atomic H adsorbed on bare Si(111), with adatoms and rest atoms (2×2) (coverage 0.65 per nm²) was studied in r2SCAN+rVV10 (remark: this method missed its lab check; the gap nearly closes, so it's sensitive to the cell and method), where its adsorption energy (negative if bound) equals -3.23 eV and its energy of adsorption from half an isolated H₂ molecule equals -0.89 eV. HfCl₄ on a-Si₃N₄ with 4.3 F and 4.3 NH per nm² (coverage 0.86 per nm², intact) was studied in ωB97M-V//r2SCAN+rVV10 (remark: not checked against measurements; one small patch, and a learned potential made the glass; the surface is metastable, as it has a lower form), where its adsorption energy (negative if bound) equals -1.08 eV. MeSH adsorbed on α-cristobalite SiO2(101) with 2.4 OSiMe3 and 2.4 OH per nm² (coverage 0.61 per nm², intact) was studied in ωB97M-V//r2SCAN+rVV10 (remark: not checked against measurements; distant slab atoms move, so it may depend on the cell's size; one of several forms of this termination), where its adsorption energy (negative if bound) equals -0.53 eV. Within r2SCAN+rVV10, BCl3 adsorbed on bare NiAl(110) (coverage 1.08 per nm², intact) (remark: this method missed its lab check) is found to have an adsorption energy (negative if bound) of -0.67 eV. Zr(NEtMe)4 adsorbed on fluorinated α-Al2O3(0001), with 15.3 bridging F per nm² (coverage 0.73 per nm², intact) was studied in HSE06-D3//r2SCAN+rVV10 (remark: not checked against measurements), where its adsorption energy (negative if bound) equals -0.90 eV. Within r2SCAN+rVV10, BCl₃ on the clean bixbyite In₂O₃(111) surface (coverage 0.56 per nm², intact) (remark: not checked against measurements; at best metastable, as a reacted form is lower in r2SCAN+rVV10) is found to have an adsorption energy (negative if bound) of -2.58 eV. EtSH adsorbed on chlorinated monoclinic HfO2(-111), with 2.3 terminal Cl and 6.9 bridging Cl per nm² (coverage 0.76 per nm², intact) was studied in rev-vdW-DF2//r2SCAN+rVV10 (remark: not checked against measurements), where its adsorption energy (negative if bound) equals -0.38 eV. Co(CO)₃(NO)* on Co/Si-terminated CoSi(100) precovered with 20.5 Co*/nm² (1.17 nm² cell) was studied in RPBE//rev-vdW-DF2 (remark: the same calculation in rev-vdW-DF2 missed its lab check on clean surfaces; an adsorbed state may be short-lived; it may split as it lands), where its adsorption energy E_ads (negative = bound) equals -1.32 eV.